Formula  Symmetry  System  Theory  Remark  Result
tetragonal IrCoAl2  P4/mmm  -  DFT (r2SCAN)  -  net magnetization 0.09 μB/atom
Mo3ReS8  Pmm2  -1% uniaxial strain along [100]  PBE+D3(BJ)  -  volume per atom 17.0 Å3/atom
orthorhombic Pb2TiRuO6  Pmm2  +0.8% biaxial strain in the (001) plane  hybrid DFT (HSE06)  -  calculated band-gap energy 0.00 eV
monoclinic AlB3N4  C2/m  at 6 GPa  GFN1-xTB (tight binding)  -  volume per atom 9.1 Å3/atom
MoVP2I2  P-6m2  -  HSEsol  -  calculated band-gap energy 0.00 eV
tetragonal Mn2FePd  P4/mmm  on the lattice of Mn2FeNi  DFT-PBE  -  net magnetization 1.80 μB/atom
trigonal Pt5SSe6Te3  P3m1  -1% biaxial strain in the (0001) plane  rev-vdW-DF2  -  volume per atom 21.4 Å3/atom
monoclinic Sc4O3S3  P2/m  -  DFT (r2SCAN)  doubtful  hole effective mass (harmonic mean over directions) 0.376 m₀